Computed values

At the rev-vdW-DF2//r2SCAN+rVV10 level, the etch step (*Si)2(*SiI)SiI → the surface without it + SiI2(g) (SiI2 leaving, with its neighbour's I; once the site has reacted with 1 I2) on bare Si(100), with buckled dimers (p(2×2)) (1.18 nm² cell) (remark: not checked against measurements; for the first to leave a perfect terrace; it's only for a move to another site) shows a reaction energy (to the adsorbed products, before desorption) of 2.53 eV.